First-principles data

According to HSE06, cubic MgNiCuZn [F4̄3m, cubic] (external pressure of 10 GPa) has a near-Fermi-level density of states (DOS, window half-width ≈ 0.2 eV) of 0.299 states/eV per atom and a ⟨vF⟩ of 10.78 10⁵ m/s.

At the HSE06 level, monoclinic Ca₂HfZrSbP₃ [Pm, monoclinic] (external pressure of 2 GPa) shows a near-Fermi-level density of states (DOS, window half-width ≈ 0.2 eV) of 0.109 states/eV per atom.

At the WC level, tetragonal Ti₄Al [I4/m, tetragonal] (cell parameters taken from Zr₄Al) shows a near-Fermi-level density of states (DOS, window half-width ≈ 0.2 eV) of 1.528 states/eV per atom, an electron spin polarization in an energy window around EF of 7.41 % and a maximum site-projected spin moment of 0.162 μ_B.

According to HSE06, monoclinic Ta₅Ru [C2/m, monoclinic] has a near-Fermi-level density of states (DOS, window half-width ≈ 0.2 eV) of 0.556 states/eV per atom.

According to LDA, B2 RhAl [Pm-3m] (+2% biaxial strain in the (111) plane, other dimensions held) has a near-Fermi-level density of states (DOS, window half-width ≈ 0.2 eV) of 0.322 states/eV per atom, a ⟨vF⟩ of 5.113 10⁵ m/s, a ΔE vs. the undeformed cell of 15.96 meV per atom and a mean biaxial stress (tension positive) of 9.502 GPa.

At the GFN1-xTB (tight binding) level, 3R-niobium disulfide (remark: doubtful: it relaxed to a cell whose proportions differ from the given one's by over 8%) shows a near-Fermi-level density of states (DOS, window half-width ≈ 0.2 eV) of 1.403 states/eV per atom and a ⟨vF⟩ of 1.158 10⁵ m/s.

At the HSE06 level, hexagonal LaCuAs [P6̄m2, hexagonal] shows a near-Fermi-level density of states (DOS, window half-width ≈ 0.2 eV) of 0.618 states/eV per atom and a ⟨vF⟩ of 3.741 10⁵ m/s.

At the PBEsol level, MoSi2-type Au₂Al [I4/mmm, tetragonal] (ε_[110] = +1.6%, uniaxial) shows a near-Fermi-level density of states (DOS, window half-width ≈ 0.2 eV) of 0.244 states/eV per atom, a ⟨vF⟩ of 11.43 10⁵ m/s, a ΔE vs. the undeformed cell of 1.489 meV per atom and a uniaxial normal stress (compression negative) of 1.665 GPa.

According to r²SCAN, tetragonal W₂IrCo [I4/mmm, tetragonal] has a near-Fermi-level density of states (DOS, window half-width ≈ 0.2 eV) of 0.449 states/eV per atom, a ⟨vF⟩ of 6.828 10⁵ m/s, a ħω_p (directional average) of 6.715 eV, a free-carrier plasma energy in the ab plane of 6.990 eV, a c-axis Drude plasma frequency of 6.128 eV and a bulk resistivity × MFP, directional mean of 8.267 10⁻¹⁶ Ω m².

At the r²SCAN level, orthorhombic TaTi₃Mo₄ [Pmm2, orthorhombic] shows a near-Fermi-level density of states (DOS, window half-width ≈ 0.2 eV) of 0.987 states/eV per atom.

According to LAK, Th2NBiO [P3m1] has a near-Fermi-level density of states (DOS, window half-width ≈ 0.2 eV) of 0.117 states/eV per atom.

At the r²SCAN level, VWRhPt [Pmmm] shows a near-Fermi-level density of states (DOS, window half-width ≈ 0.2 eV) of 0.516 states/eV per atom, a ⟨vF⟩ of 6.012 10⁵ m/s, a ħω_p (directional average) of 6.163 eV and a bulk resistivity × MFP, directional mean of 8.759 10⁻¹⁶ Ω m².

According to WC, trigonal La₂AgIn₃ [P3m1, trigonal] (external pressure of 1.5 GPa) has a near-Fermi-level density of states (DOS, window half-width ≈ 0.2 eV) of 0.237 states/eV per atom.

At the WC level, Pt5Au [P4/mmm] shows a near-Fermi-level density of states (DOS, window half-width ≈ 0.2 eV) of 1.518 states/eV per atom.

At the r²SCAN level, trigonal Ag₂In₂Sb [P3̄m1, trigonal] shows a near-Fermi-level density of states (DOS, window half-width ≈ 0.2 eV) of 0.440 states/eV per atom.

At the r²SCAN level, AlB2-type titanium diboride [P6/mmm, hexagonal] ((101̄0) plane strained biaxially by +1.2%) shows a near-Fermi-level density of states (DOS, window half-width ≈ 0.2 eV) of 0.135 states/eV per atom, a ΔE vs. the undeformed cell of 4.875 meV per atom and a mean biaxial stress (tension positive) of 7.457 GPa.

According to r²SCAN, rhombohedral Pb₃GeSi₆ [R3m, rhombohedral] (cell parameters taken from Sn₃GeSi₆) has a near-Fermi-level density of states (DOS, window half-width ≈ 0.2 eV) of 0.117 states/eV per atom.

At the rMGGAC level, rhombohedral La₂Rh [R3̄m, rhombohedral] ((0001) plane strained biaxially by -2.4%) shows a near-Fermi-level density of states (DOS, window half-width ≈ 0.2 eV) of 0.971 states/eV per atom and a ⟨vF⟩ of 3.601 10⁵ m/s.

At the HISS+SOC level, trigonal HfSnS₂Te₂ [P3m1, trigonal] shows a near-Fermi-level density of states (DOS, window half-width ≈ 0.2 eV) of 0.334 states/eV per atom.

According to HSE06, hexagonal Ag₅Sn [P6̄2m, hexagonal] ((0001) plane strained biaxially by -1%) has a near-Fermi-level density of states (DOS, window half-width ≈ 0.2 eV) of 0.273 states/eV per atom, a ΔE vs. the undeformed cell of 1.807 meV per atom and a mean biaxial stress (tension positive) of -1.728 GPa.

According to r2SCAN+rVV10, diamond cubic tin ((001) plane strained biaxially by -2.4%) has a near-Fermi-level density of states (DOS, window half-width ≈ 0.2 eV) of 0.028 states/eV per atom, a ΔE vs. the undeformed cell of 9.631 meV per atom and a mean biaxial stress (tension positive) of -1.833 GPa.

According to PBEsol, Mo2Ag2Cu [I4mm] (at 12 GPa) has a near-Fermi-level density of states (DOS, window half-width ≈ 0.2 eV) of 0.645 states/eV per atom.

At the WC level, Ni2GaSb [P-6m2] shows a near-Fermi-level density of states (DOS, window half-width ≈ 0.2 eV) of 0.531 states/eV per atom and a ⟨vF⟩ of 6.343 10⁵ m/s.

According to HSE06, tetragonal ruthenium aluminide [P4₂/mmc, tetragonal] has a near-Fermi-level density of states (DOS, window half-width ≈ 0.2 eV) of 0.512 states/eV per atom.

According to PBEsol, tetragonal TaFePtPd [I4̄m2, tetragonal] ((001) plane strained biaxially by -1%) has a near-Fermi-level density of states (DOS, window half-width ≈ 0.2 eV) of 1.097 states/eV per atom, a ⟨vF⟩ of 2.352 10⁵ m/s, an electron spin polarization in an energy window around EF of -69.42 %, a maximum site-projected spin moment of 2.061 μ_B, a ΔE vs. the undeformed cell of 2.826 meV per atom and a mean biaxial stress (tension positive) of -3.111 GPa.

At the PBEsol level, hexagonal cobalt carbodiimide [P6₃/mmc, hexagonal] (-3% biaxial (0001) strain at constant perpendicular cell length) shows a near-Fermi-level density of states (DOS, window half-width ≈ 0.2 eV) of 0.331 states/eV per atom, a ΔE vs. the undeformed cell of 17.18 meV per atom and a mean biaxial stress (tension positive) of -11.47 GPa.

According to HSE06, Y2ScSi6 [P6/mmm] (remark: doubtful) has a near-Fermi-level density of states (DOS, window half-width ≈ 0.2 eV) of 0.491 states/eV per atom.

At the r²SCAN level, orthorhombic V₃Au₅ [Amm2, orthorhombic] shows a near-Fermi-level density of states (DOS, window half-width ≈ 0.2 eV) of 0.783 states/eV per atom, an electron spin polarization in an energy window around EF of 32.65 % and a maximum site-projected spin moment of 2.228 μ_B.

At the PBEsol level, SrZrPd2 [P4/mmm] (-1.5% biaxial strain in the (001) plane, other dimensions held) shows a near-Fermi-level density of states (DOS, window half-width ≈ 0.2 eV) of 0.661 states/eV per atom, a ΔE vs. the undeformed cell of 5.870 meV per atom and a mean biaxial stress (tension positive) of -3.005 GPa.

At the OFR2 level, cubic MgScCu₄ [F4̄3m, cubic] (ε_[111] = +2%, uniaxial) shows a near-Fermi-level density of states (DOS, window half-width ≈ 0.2 eV) of 0.521 states/eV per atom, a ΔE vs. the undeformed cell of 2.607 meV per atom and a uniaxial normal stress (compression negative) of 3.527 GPa.

According to LDA, tetragonal CaGa₂Al₂ [P4/nmm, tetragonal] has a near-Fermi-level density of states (DOS, window half-width ≈ 0.2 eV) of 0.220 states/eV per atom.

At the r²SCAN level, orthorhombic NbW₂MoC₄ [Cmm2, orthorhombic] shows a near-Fermi-level density of states (DOS, window half-width ≈ 0.2 eV) of 0.356 states/eV per atom.